Computed values

Crystal	System	Functional	Remark	Core-level Hf 4f7/2 binding-energy shift (relative to the substrate's own line) [eV]
amorphous HfO2 with 6.7 OH per nm²	surface Hf atom (bonded to 6 O, and to C of the adsorbate; 3.3 Å below the adsorbate-free surface's top heavy atom) beside intact adsorbed CO, coverage 0.84 per nm²	PBEsol ΔSCF on r2SCAN+rVV10 geometries	its lab check passed, but had no case like this; one small patch, and a learned potential made the glass; less sure for a transition metal in a compound	0.26